First-principles data

Ba2SrSb2 (P-3m1); vdW-DF-cx; lowest Γ-point phonon frequency excluding acoustic modes (imaginary reported as negative) 59.57 1/cm